According to DD-PBE0 on HSE06 geometries, a complex of a Na-on-Mg substitution and a Ti-on-Mg substitution in magnesia (Q = -1, S = 1, pseudo-C2v symmetry) has a net spin on all the Mg atoms of 0.06 electrons, a net spin on all the Na atoms of 0.00 electrons, a net spin on all the O atoms of 0.25 electrons and a net spin on all the Ti atoms of 1.69 electrons.